DFT results

Within r²SCAN+rVV10, TlPdPaSe3 (space group Cmcm) is found to have an electron density of states mass of 18 m_e, an effective density of conduction states at 300 K of 1.9e+21 per cm³, a distance to the next conduction band of 0.00 eV, a hole mass of 2.5 m_e, a hole density of states mass of 3.1 m_e and an effective density of valence states at 300 K of 1.3e+20 per cm³. monoclinic Na2ZrMo3O12 (space group C2/c) was studied in r2SCAN, where its electron density of states mass equals 4.5 m_e, its effective density of conduction states at 300 K equals 2.4e+20 per cm³, its distance to the next conduction band equals 0.17 eV, its hole mass equals 6.4 m_e, its hole density of states mass equals 6.9 m_e and its effective density of valence states at 300 K equals 4.6e+20 per cm³. Within r2SCAN, monoclinic La3Si2O7Cl3 (space group P2_1) is found to have an electron density of states mass of 20 m_e, an effective density of conduction states at 300 K of 2.2e+21 per cm³, a distance to the next conduction band of 0.00 eV, a hole mass of 7.4 m_e, a hole density of states mass of 8.0 m_e and an effective density of valence states at 300 K of 5.7e+20 per cm³. Within r2SCAN, Ba2MgPoO6 (space group Fm-3m) is found to have an electron density of states mass of 0.29 m_e, an effective density of conduction states at 300 K of 3.9e+18 per cm³, a distance to the next conduction band of 4.51 eV, a hole mass of 2.1 m_e, a hole density of states mass of 6.8 m_e and an effective density of valence states at 300 K of 4.5e+20 per cm³.